Chevrel-phase SmMo6Se8 | r2SCAN meta-GGA | ratio of absorption cross-section to particle volume for a small sphere suspended in water at wavelengths of 400 to 700 nm: 6.8 μm²/μm³ | ratio of absorption cross-section to particle volume for a small sphere suspended in water at wavelengths of 700 to 1350 nm: 1.4 μm²/μm³
tetragonal intermetallic Hf2VPt9 (No. 123) | r2SCAN meta-GGA | mean atoms-in-molecules (AIM) charge on Hf: 2.00 e | mean atoms-in-molecules (AIM) charge on V: 1.41 e | mean atoms-in-molecules (AIM) charge on Pt: -0.60 e
monoclinic Na2ZrSeS2 (No. 12) | r2SCAN meta-GGA | mean atoms-in-molecules (AIM) charge on Na: 0.86 e | mean atoms-in-molecules (AIM) charge on Zr: 2.20 e | mean atoms-in-molecules (AIM) charge on Se: -1.30 e | mean atoms-in-molecules (AIM) charge on S: -1.31 e
Sc2Al3Si2 (C2/m) | r2SCAN meta-GGA | distance between nearest silicon atoms: 2.33 Å | minimum Al–Si interatomic distance: 2.53 Å | minimum Sc–Si interatomic distance: 2.73 Å
cubic intermetallic BaPdZn (No. 198) | r2SCAN meta-GGA | electronic density of states at the Fermi level N(EF): 0.68 per eV per atom
orthorhombic CuH3IO6·H2O (No. 19) | r2SCAN+rVV10 | me* (DOS): 10 m0 | NC (300 K): 8.1e+20 cm^-3 | energy distance to the next-lowest conduction band with the same spin orientation: 0.00 eV | valence-band hole effective mass: 36 m0 | valence band DOS mass: 17 m0 | Nv at 300 K: 1.8e+21 cm^-3
rhombohedral intermetallic Zr3Co8Pt (No. 160) | r2SCAN meta-GGA | Js: 0.75 T | spin polarization at EF: -36 %
monoclinic C5H6NO7V3 (No. 4) | HSE06 hybrid DFT | largest absolute integrated magnetization in any V atomic sphere: 0.67 μB
monoclinic Pu(OH)2Cl (No. 11) | r2SCAN+U | formation energy per atom: -2.2 eV/atom
tetragonal calcium palladium zinc germanide (Ca2PdZn3Ge4) (No. 115) | r2SCAN meta-GGA | average interband ε₂ between 800 and 2500 nm: 30
orthorhombic intermetallic NdNiAl4 (No. 63) | r2SCAN meta-GGA | shear modulus of elasticity: 65.4 GPa | elastic modulus: 159 GPa | Poisson's ratio ν: 0.22 | crystallographic density Dx: 4.85 g/cc | bulk modulus of elasticity: 93.9 GPa | universal anisotropy factor AU: 0.21
Sc2NiPd (Fm-3m) | r2SCAN meta-GGA | real dielectric function ε1(633 nm): -3.0 | imaginary part of the dielectric function at 633 nm: 8.1
Al2O3 (Cmc21) | r2SCAN meta-GGA | me* (DOS): 0.46 m0 | NC (300 K): 7.7e+18 cm^-3 | energy distance from the lowest conduction band to the next: 4.31 eV | valence-band hole effective mass: 5.1 m0 | valence band DOS mass: 11 m0 | Nv at 300 K: 9.6e+20 cm^-3
Zn2Mn(PO4)2 (P-1) | r2SCAN+U | electron effective mass me* at 17° to [110]: 0.41 m0 | electron effective mass at 21° from the normal to the ac plane: 0.46 m0 | electron effective mass me* at 16° to [1−1−1]: 0.48 m0
rhombohedral lithium silver zinc fluoride (Li3Ag3ZnF8) (No. 166) | r2SCAN meta-GGA | atomic volume: 12 Å3/atom
orthorhombic SrAg2GeO4 (No. 23) | r2SCAN meta-GGA | calculated bandgap energy: 0.1 eV